When TiS3 [P21/m] is calculated with r²SCAN+rVV10, the magnetic moment is 0.0 μB per atom.
We ran r²SCAN+rVV10 on Rb2PdAs2 [Cmcm] and found that its magnetic moment is 0.0 μB per atom.
We ran PBE on Rb3Cu4Se4 [C2/m] and found that its magnetic moment is 0.0 μB per atom.
When CaSc2Se4 [R-3m] is calculated with HSE06+D3, the magnetic moment is 0.0 μB per atom.